Computed values

Ti-Ru-Ag compound Ti4RuAg [P4/mmm, No. 123], (110) face, 8.5 Å film | r2SCAN | density of states within about 0.2 eV of the Fermi energy: 0.973 states/eV per atom
Al5AsSe4 [Immm, No. 71] | PBEsol | ΔH_f: -0.46 eV/atom
Bi5SbS2Te7 [Cm, No. 8], two-dimensional structure, 1 layer | vdW-DF2 (remark: doubtful: it includes the strain energy of another functional's geometry) | ΔH_f: -0.10 eV/atom
rubidium potassium gold phosphide RbK3Au2P2 [Pm, No. 6], neutral P vacancy (V_P) (site 1 of 2), 32-atom cell | PBEsol | computed largest eigenvalue gap in the neighborhood of the Fermi level: 0.817 eV | computed energy gap between occupied and unoccupied states: 0.000 eV
(0001)-oriented hexagonal TbH3O3 surface [P6_3/m, No. 176], 3.5 Å film | PBEsol | separation of the film's two opposite outermost atomic planes: 4.037 Å | min. internuclear distance: 0.967 Å
HfPtS2Se2 [P3m1], As substituting for Se (next to 3 Pt), 1 in 8 | HSE06+D3(BJ) (remark: doubtful) | cell spin magnetic moment: 0.500 Bohr magnetons | largest on-site spin moment: 0.099 Bohr magnetons
Ga5AlN5As [P3m1, No. 156], neutral native Al interstitial (Al_i), 48-atom cell, from the pure elements | PBEsol (remark: doubtful) | defect formation enthalpy ΔH_f: 1.00 eV
Ti4VO8 [C2/m] | r2SCAN | a-axis length: 10.02 Å | unit-cell edge length b: 5.886 Å | c: 5.732 Å
MgSnF6 (magnesium hexafluorostannate) [R-3, No. 148] | HSE06 | computed E_g: 7.69 eV
lanthanum thallium iodide LaTlI, two-dimensional structure | HISS | electron affinity χ: 3.58 eV
Ca-Ru-Ir-Sn compound Ca2RuIrSn4 [Amm2, No. 38] | LDA | density of states within about 0.4 eV of the Fermi energy: 0.478 states/eV per atom
MgZnGe3O8 [Cm] | PBEsol | computed largest eigenvalue gap in the neighborhood of the Fermi level: 2.744 eV | computed energy gap between occupied and unoccupied states: 2.744 eV